DFT results

Formula	Symmetry	System	Method	XPS binding energy referenced to E_F [eV]	Core-level binding energy shift [eV]	Initial-state BE shift [eV]	Relaxation contribution to the binding energy shift [eV]
In4SbAs3	No. 215	As 3d, reference: arsenic, in space group 166	r²SCAN	40.19	-1.51	-1.45	-0.06